First-principles data

Task: estimate the DFT-PBE result for tetragonal ZnSrPF (100) in P4/nmm (thickness t = 8.1 Å).
Answer: surface energy 0.67 J/m2

Task: estimate the DFT-PBEsol result for Al substituting for In in Ni6InAs in P4/mmm (1 in 4).
Answer: electronic density of states near the Fermi level (within about 0.4 eV) 0.689 states/eV per atom

Q: What does r2SCAN+rVV10 give for a neutral C-site vacancy (V_{C}) in zirconium carbosulfide MAX phase (32-atom supercell)?
A: The electronic density of states near the Fermi level (within about 0.4 eV) is 0.320 states/eV per atom.

Task: estimate the revTPSS result for Ni substituting for Al (Ni_{Al}) in cubic Al2Rh in Fm-3m (1/16 substitution) (remark: doubtful).
Answer: electronic density of states near the Fermi level (within about 0.4 eV) 0.497 states/eV per atom

Task: estimate the DFT-PBE result for corundum-type rhodium sesquioxide (0001) (thickness t = 7.0 Å).
Answer: mean nearest-neighbour distance 1.987 Å, extent of the slab's atomic coordinates along the surface normal 5.732 Å and min. internuclear distance 1.931 Å

Q: What does DFT-PBEsol give for Si substituting for P (Si_{P}) in trigonal B3N2P in P3m1 (1/4 substitution)?
A: The substitutional energy is 1.14 eV.

Task: estimate the DFT-PBEsol result for neutral Sb on the In site (Sb_{In}) in beta-tin-type indium(III) antimonide in I-4m2 (32-atom supercell).
Answer: average nearest-neighbor outward relaxation at the defect site 0.014 Å and maximum displacement of a host atom from its unrelaxed position 0.042 Å

Task: estimate the DFT-PBEsol result for β-silicon nitride (0001) in P63/m (thickness t = 4.4 Å).
Answer: electron affinity 4.59 eV
In the lab, Si3N4 (amorphous) shows an electron affinity of 2.1 eV.